Simulation summary

At the GGA-PBE level, Ge₅Si₃ [P4̄3m, cubic] (ε_biax = +0.5% in the (001) plane) shows a volume of 22.7 Å³ per atom.

According to GGA-PBEsol, AgGa₂LiS₄ [I4̄2m, tetragonal] has a hole mass (harmonic mean over directions) of 0.832 m_e.